Calculated properties

Calculations on Cu3Au-type HfPt3 with r²SCAN yield a Pt d-band centre (occupied states only) of -4.46 eV.

With r²SCAN, we obtain for UPt3 [Pm-3m] a Pt d-band centre (occupied states only) of -3.76 eV.